Task: estimate the r2SCAN+rVV10 result for a freestanding (101)-oriented tetragonal HfO₂ (P42/nmc) thin film with a thickness of 6 cation layers (Miller indices referred to a 3.6 × 3.6 × 5.2 Å cell, clean surfaces, 2 In substituting for Hf and 1 O vacancy per 45 Å² cell, dopants in the central layers) (remark: not checked against measurements; the doped film is only metastable).
Answer: average bond-vector change from doping in the 1-from-surface cation layer, both-face mean 0.19 Å, average bond-vector change from doping in the 2-from-surface cation layer, both-face mean 0.28 Å and average bond-vector change from doping in the 3-from-surface cation layer, both-face mean 0.24 Å

Task: estimate the r2SCAN+rVV10 result for a free-standing (101) film of 6 cation layers cut from tetragonal (P42/nmc) HfO2 (indexed on a 3.6 × 3.6 × 5.2 Å cell, bare, doped with 1 Ba for Hf and 1 O vacancy per 45 Å² cell, dopants in the outermost cation layer) (remark: not checked against measurements; the doped film is only metastable).
Answer: layer-resolved mean bond-vector change on doping, cation layer 1 from the dopant side 0.61 Å, layer-resolved mean bond-vector change on doping, cation layer 2 from the dopant side 0.25 Å, layer-resolved mean bond-vector change on doping, cation layer 3 from the dopant side 0.07 Å, layer-resolved mean bond-vector change on doping, cation layer 4 from the dopant side 0.02 Å, layer-resolved mean bond-vector change on doping, cation layer 5 from the dopant side 0.01 Å and layer-resolved mean bond-vector change on doping, cation layer 6 from the dopant side 0.01 Å

Task: estimate the r2SCAN+rVV10 result for a free-standing (-111) slab of monoclinic (P21/c) HfO₂ with 6 cation layers (H₂O coverage of 2 per face, 2 Al in place of Hf and 1 missing O per 44 Å² cell, dopants in the second cation plane from the surface) (remark: not checked against measurements).
Answer: layer-resolved mean bond-vector change on doping, cation layer 1 from the dopant side 0.54 Å, layer-resolved mean bond-vector change on doping, cation layer 2 from the dopant side 0.62 Å, layer-resolved mean bond-vector change on doping, cation layer 3 from the dopant side 0.23 Å, layer-resolved mean bond-vector change on doping, cation layer 4 from the dopant side 0.10 Å, layer-resolved mean bond-vector change on doping, cation layer 5 from the dopant side 0.05 Å and layer-resolved mean bond-vector change on doping, cation layer 6 from the dopant side 0.03 Å

Task: estimate the r2SCAN+rVV10 result for an unsupported 6-cation-layer (100) slab cleaved from ferroelectric o-HfO₂ (Pca21) (polar axis c, 1×2 cell, bare, doped with 1 N for O and 1 F for O per 51 Å² cell, dopants in the outermost cation layer) (remark: not checked against measurements).
Answer: layer-resolved mean bond-vector change on doping, cation layer 1 from the dopant side 0.13 Å, layer-resolved mean bond-vector change on doping, cation layer 2 from the dopant side 0.08 Å, layer-resolved mean bond-vector change on doping, cation layer 3 from the dopant side 0.03 Å, layer-resolved mean bond-vector change on doping, cation layer 4 from the dopant side 0.01 Å, layer-resolved mean bond-vector change on doping, cation layer 5 from the dopant side 0.00 Å and layer-resolved mean bond-vector change on doping, cation layer 6 from the dopant side 0.00 Å

Q: What does r2SCAN+rVV10 give for a free-standing (001) slab of monoclinic (P21/c) ZrO₂ with 6 cation layers (p(2×1), clean surfaces, 1 Al on Zr sites plus 1 H interstitial per 54 Å², dopants one cation layer below the surface) (remark: not checked against measurements)?
A: The layer-resolved mean bond-vector change on doping, cation layer 1 from the dopant side is 0.26 Å, the layer-resolved mean bond-vector change on doping, cation layer 2 from the dopant side is 0.25 Å, the layer-resolved mean bond-vector change on doping, cation layer 3 from the dopant side is 0.07 Å, the layer-resolved mean bond-vector change on doping, cation layer 4 from the dopant side is 0.02 Å, the layer-resolved mean bond-vector change on doping, cation layer 5 from the dopant side is 0.01 Å and the layer-resolved mean bond-vector change on doping, cation layer 6 from the dopant side is 0.01 Å.

Q: What does r2SCAN+rVV10 give for an unsupported (0001) nanosheet of 7 cation layers taken from the wurtzite polymorph of ZnO (P6_3mc) (p(2×2), +P face capped with 2 OH⁻ and −P face with 2 H⁺, 1 Ca on Zn sites per 36 Å², dopants in the central layers) (remark: not checked against measurements)?
A: The layer-resolved mean bond-vector change on doping, cation layer 1 from the positive polar surface is 0.02 Å, the layer-resolved mean bond-vector change on doping, cation layer 2 from the positive polar surface is 0.04 Å, the layer-resolved mean bond-vector change on doping, cation layer 3 from the positive polar surface is 0.09 Å, the layer-resolved mean bond-vector change on doping, cation layer 4 from the positive polar surface is 0.12 Å, the layer-resolved mean bond-vector change on doping, cation layer 5 from the positive polar surface is 0.05 Å and the layer-resolved mean bond-vector change on doping, cation layer 6 from the positive polar surface is 0.02 Å.

Task: estimate the r2SCAN+rVV10 result for a free-standing (101) film of 6 cation layers cut from tetragonal (P42/nmc) HfO2 (indexed on a 3.6 × 3.6 × 5.2 Å cell, with 2 H2O taken up on each face, doped with 1 La for Hf and 1 interstitial H per 45 Å² cell, dopants in the second cation layer at the face with the lower vacuum level before doping) (remark: not checked against measurements; the doped film is only metastable; sensitive to the arrangement of H).
Answer: mean bond-vector displacement upon doping in cation plane 1, counted from the undoped film's higher-vacuum-level face 0.06 Å, mean bond-vector displacement upon doping in cation plane 2, counted from the undoped film's higher-vacuum-level face 0.14 Å, mean bond-vector displacement upon doping in cation plane 3, counted from the undoped film's higher-vacuum-level face 0.21 Å, mean bond-vector displacement upon doping in cation plane 4, counted from the undoped film's higher-vacuum-level face 0.25 Å, mean bond-vector displacement upon doping in cation plane 5, counted from the undoped film's higher-vacuum-level face 0.50 Å and mean bond-vector displacement upon doping in cation plane 6, counted from the undoped film's higher-vacuum-level face 0.55 Å

Q: What does r2SCAN+rVV10 give for an unsupported 6-cation-layer (001) slab cleaved from ferroelectric o-Hf₀.₅Zr₀.₅O₂ (Pca21) (polar axis ∥ c, Hf–Zr alternating planes, 1×2 cell, 2(OH⁻ on +P face + H⁺ on −P face), 2 Ga on Hf and 1 V_O per 53 Å² cell, dopants away from both surfaces in the middle layers) (remark: not checked against measurements; the doped film is only metastable; includes a lasting rearrangement of the host)?
A: The layer-resolved mean bond-vector change on doping, cation layer 1 from the positive polar surface is 0.02 Å, the layer-resolved mean bond-vector change on doping, cation layer 2 from the positive polar surface is 0.04 Å, the layer-resolved mean bond-vector change on doping, cation layer 3 from the positive polar surface is 0.09 Å, the layer-resolved mean bond-vector change on doping, cation layer 4 from the positive polar surface is 0.45 Å, the layer-resolved mean bond-vector change on doping, cation layer 5 from the positive polar surface is 0.57 Å and the layer-resolved mean bond-vector change on doping, cation layer 6 from the positive polar surface is 0.52 Å.

Task: estimate the r2SCAN+rVV10 result for a free-standing (-111) film of 6 cation layers cut from monoclinic (P21/c) Hf0.5Zr0.5O2 (Hf and Zr in alternate planes, bare, doped with 1 Be for Hf and 1 O vacancy per 44 Å² cell, dopants in the outermost cation layer) (remark: not checked against measurements).
Answer: layer-resolved mean bond-vector change on doping, cation layer 1 from the dopant side 0.64 Å, layer-resolved mean bond-vector change on doping, cation layer 2 from the dopant side 0.08 Å, layer-resolved mean bond-vector change on doping, cation layer 3 from the dopant side 0.03 Å, layer-resolved mean bond-vector change on doping, cation layer 4 from the dopant side 0.01 Å, layer-resolved mean bond-vector change on doping, cation layer 5 from the dopant side 0.01 Å and layer-resolved mean bond-vector change on doping, cation layer 6 from the dopant side 0.00 Å

Q: What does r2SCAN+rVV10 give for a free-standing (111) slab of monoclinic (P21/c) ZrO₂ with 6 cation layers (bare slab, 2 Gd_Zr + 1 V_O per 49 Å² cell, Gd in the topmost cation layer) (remark: not checked against measurements)?
A: The layer-resolved mean bond-vector change on doping, cation layer 1 from the dopant side is 0.43 Å, the layer-resolved mean bond-vector change on doping, cation layer 2 from the dopant side is 0.18 Å, the layer-resolved mean bond-vector change on doping, cation layer 3 from the dopant side is 0.04 Å, the layer-resolved mean bond-vector change on doping, cation layer 4 from the dopant side is 0.01 Å, the layer-resolved mean bond-vector change on doping, cation layer 5 from the dopant side is 0.01 Å and the layer-resolved mean bond-vector change on doping, cation layer 6 from the dopant side is 0.00 Å.

Q: What does r2SCAN+rVV10 give for an unsupported 6-cation-layer (001) slab cleaved from ferroelectric o-ZrO₂ (Pca21) (P along [001], 1×2 supercell, 2 each of OH⁻ on the (+) polar surface and H⁺ on the (−) polar surface, Zr-site doping with 2 In plus 1 O vacancy per 53 Å² supercell, In in cation layer 1 counted from the (−) surface) (remark: not checked against measurements)?
A: The layer-resolved mean bond-vector change on doping, cation layer 1 from the positive polar surface is 0.01 Å, the layer-resolved mean bond-vector change on doping, cation layer 2 from the positive polar surface is 0.01 Å, the layer-resolved mean bond-vector change on doping, cation layer 3 from the positive polar surface is 0.02 Å, the layer-resolved mean bond-vector change on doping, cation layer 4 from the positive polar surface is 0.06 Å, the layer-resolved mean bond-vector change on doping, cation layer 5 from the positive polar surface is 0.24 Å and the layer-resolved mean bond-vector change on doping, cation layer 6 from the positive polar surface is 0.75 Å.

Task: estimate the r2SCAN+rVV10 result for a slab model of the antipolar orthorhombic Pbca HfO₂ (001) surface (free-standing, 6 cation layers) (planes indexed in a 10.0 Å × 5.2 Å × 5.0 Å cell, no surface passivation, 2 substitutional Gd (Hf site, top cation layer) and 1 vacant O site per 52 Å² cell) (remark: not checked against measurements).
Answer: layer-resolved mean bond-vector change on doping, cation layer 1 from the dopant side 0.48 Å, layer-resolved mean bond-vector change on doping, cation layer 2 from the dopant side 0.13 Å, layer-resolved mean bond-vector change on doping, cation layer 3 from the dopant side 0.05 Å, layer-resolved mean bond-vector change on doping, cation layer 4 from the dopant side 0.02 Å, layer-resolved mean bond-vector change on doping, cation layer 5 from the dopant side 0.01 Å and layer-resolved mean bond-vector change on doping, cation layer 6 from the dopant side 0.01 Å